{"formula": "wurtzite AlN", "sg": "P63mc", "case": "B on Al's site next to interstitial N, charge +3, Cs symmetry, atom: the defect's N, with 2 N and 1 B as neighbours", "xc": "DFT (r2SCAN)", "remark": "the structure may be metastable in r2SCAN", "on-site force constant along the stiffest axis (all other atoms fixed) [eV/Å²]": 65.5, "on-site IFC (intermediate axis, other atoms fixed) [eV/Å²]": 46.4, "smallest eigenvalue of the on-site force-constant matrix with all other atoms held fixed [eV/Å²]": 22.1}
{"formula": "4H-silicon carbide", "case": "Al-vacancy pair (Al_Si–V_C), 4H polytype, charge -1, Cs symmetry, atom: the defect's Al, with 3 C as neighbours", "xc": "DFT (r2SCAN)", "remark": "the ground state's spin is unsure", "on-site force constant along the stiffest axis (all other atoms fixed) [eV/Å²]": 19.5, "on-site IFC (intermediate axis, other atoms fixed) [eV/Å²]": 14.7, "smallest eigenvalue of the on-site force-constant matrix with all other atoms held fixed [eV/Å²]": 6.92}